{"compound": "CeFe2GeC", "space_group": "Cmcm, #63", "method": "DFT-PBEsol", "common logarithm of the Kondo scale T_K in K": 3.7, "Kondo-model probability of an empty cerium 4f shell [%]": 42, "4f hybridization strength averaged over the 3 eV below the Fermi level [meV]": 165}
{"compound": "Ce2Ni3Si5", "space_group": "Ibam, #72", "method": "DFT-PBEsol", "common logarithm of the Kondo scale T_K in K": 3.3, "Kondo-model probability of an empty cerium 4f shell [%]": 30, "4f hybridization strength averaged over the 3 eV below the Fermi level [meV]": 138}
{"compound": "LaCeSb", "space_group": "I4/mmm, #139", "method": "DFT-PBEsol", "common logarithm of the Kondo scale T_K in K": 3.0, "Kondo-model probability of an empty cerium 4f shell [%]": 18, "4f hybridization strength averaged over the 3 eV below the Fermi level [meV]": 87}
{"compound": "CeCu2Si2", "space_group": "I4/mmm, #139", "method": "DFT-PBEsol", "common logarithm of the Kondo scale T_K in K": 2.9, "Kondo-model probability of an empty cerium 4f shell [%]": 18, "4f hybridization strength averaged over the 3 eV below the Fermi level [meV]": 91}